DFT results

Task: estimate the MS2 result for L21 CrCo2Ge ((110) biaxial strain, ε = -1.5%).
Answer: net magnetic moment μ 1.00 μB per atom

Task: estimate the MS1 result for Ir2Co2PdAl5 [C2/m].
Answer: net magnetic moment μ 0.20 μB per atom

Task: estimate the PBEsol+SOC result for MnPtAu2 [P4/mmm] (remark: not the ground state).
Answer: net magnetic moment μ 1.19 μB per atom

Task: estimate the LAK result for TaVSi6C8 [Pm] (ε = +3% along [100], all other strain components zero).
Answer: net magnetic moment μ 0.12 μB per atom

Task: estimate the revTPSS result for K2MoOCl5 [I4mm] (ε = -3% along [100], all other strain components zero).
Answer: net magnetic moment μ 0.00 μB per atom

Experiment gives unstrained Fe2O3 (maghemite) a saturation moment per atom of 0.472 μB (powder).
Q: What does DFT-r2SCAN give for Rh2O3(II)-type Fe2O3 (ε = +1% along [100], all other strain components zero)?
A: The net magnetic moment μ is 2.00 μB per atom.

Q: What does DFT-r2SCAN give for Mn2TaS4 [C2/m] (remark: doubtful: it relaxed to a cell whose proportions differ from the given one's by over 8%)?
A: The net magnetic moment μ is 1.33 μB per atom.

Task: estimate the SCAN result for CrIr [P4/mmm].
Answer: net magnetic moment μ 0.00 μB per atom